Crystal; Case; Method; Remark; Result
prereaction complex for gas-phase formation of Ir(NH2)2F4 and HF from Ir(NH2)F5 and NH3 by protonolysis; quartet; ωB97X-D3(BJ); -; "hydrogen–fluorine distance for the bond that the reaction forms 1.74 Å; H-F MBO (bond formed on reaction) 0.08"
protolytic ligand substitution of RhF6(g) with (CH3)2NNH2(g) that produces Rh(CH3N(CH3)NH)F5(g) and releases HF(g); -; ωB97X-D3(BJ); -; "new H–F bond length in the second product 0.93 Å; H–F Mayer bond order in the second product (new bond) 0.97"
prereaction complex for gas-phase formation of Ru(NH2)2F3 and HF from Ru(NH2)F4 and NH3 by protonolysis; doublet; ωB97X-D3(BJ); -; "hydrogen–fluorine distance for the bond that the reaction forms 2.45 Å; H-F MBO (bond formed on reaction) 0.00"
product-side complex in the gas-phase protolytic ligand exchange HfF3I + HI → HfF2I2 + HF; singlet; ωB97X-D3(BJ); -; "hydrogen–fluorine distance for the bond that the reaction forms 0.95 Å; H-F MBO (bond formed on reaction) 0.87"
post-reaction complex of the gas-phase protolysis RhF6 + (CH3)3CNH2 → Rh((CH3)3CNH)F5 + HF; quartet; ωB97X-D3(BJ); -; "hydrogen–fluorine distance for the bond that the reaction forms 0.96 Å; H-F MBO (bond formed on reaction) 0.88"
activated complex in the gas-phase protolytic reaction between PtF6 and CH3CH2OH that yields Pt(CH3CH2O)F5 and HF; triplet path, step 2 of 2; ωB97X-D3(BJ); -; "hydrogen–fluorine distance for the bond that the reaction forms 0.95 Å; H-F MBO (bond formed on reaction) 0.89"
the transition state of the gas-phase protolysis W(NH2)3F3 + NH3 → W(NH2)4F2 + HF; singlet path; ωB97X-D3(BJ); -; "r_H–F (forming bond) 1.12 Å; Mayer bond order between the bond-forming H and F atoms 0.53"
the product complex of the gas-phase protolysis WH3(O)F + H2 → WH4(O) + HF; singlet; ωB97X-D3(BJ); -; "hydrogen–fluorine distance for the bond that the reaction forms 0.94 Å; H-F MBO (bond formed on reaction) 0.91"
activated complex in the gas-phase protolytic reaction between HfCl3F and HCl that yields HfCl4 and HF; singlet path; ωB97X-D3(BJ); -; "r_H–F (forming bond) 1.19 Å; Mayer bond order between the bond-forming H and F atoms 0.39"
RuF5 + SiHCl3 → Ru(SiCl3)F4 + HF silylation transition state in the gas phase; quartet path; ωB97X-D3(BJ); -; "r_H–F (forming bond) 1.28 Å; Mayer bond order between the bond-forming H and F atoms 0.31"
activated complex in the gas-phase protolytic reaction between WOF4 and H2O2 that yields WO(OOH)F3 and HF; singlet path; ωB97X-D3(BJ); -; "r_H–F (forming bond) 1.17 Å; Mayer bond order between the bond-forming H and F atoms 0.47"
activated complex in the gas-phase protolytic reaction between RuH(O)F3 and H2 that yields RuH2(O)F2 and HF; singlet path; ωB97X-D3(BJ); -; "r_H–F (forming bond) 1.33 Å; Mayer bond order between the bond-forming H and F atoms 0.24"
prereaction complex for gas-phase formation of Pt(NH2)2F4 and HF from Pt(NH2)F5 and NH3 by protonolysis; triplet; ωB97X-D3(BJ); -; "hydrogen–fluorine distance for the bond that the reaction forms 1.76 Å; H-F MBO (bond formed on reaction) 0.08"
the transition state of the gas-phase protolysis Ti(OH)F3 + H2O → Ti(OH)2F2 + HF; singlet path; ωB97X-D3(BJ); -; "r_H–F (forming bond) 1.12 Å; Mayer bond order between the bond-forming H and F atoms 0.51"
activated complex in the gas-phase protolytic reaction between RhF6 and HCOOH that yields Rh(HCOO)F5 and HF; quartet path, step 3 of 3; ωB97X-D3(BJ); -; "hydrogen–fluorine distance for the bond that the reaction forms 0.95 Å; H-F MBO (bond formed on reaction) 0.89"
gas-phase protolysis transition state [RhF6···HN(CH3)2]‡ leading to Rh(N(CH3)2)F5 + HF; doublet path; ωB97X-D3(BJ); spin-contaminated; "r_H–F (forming bond) 0.97 Å; Mayer bond order between the bond-forming H and F atoms 0.85"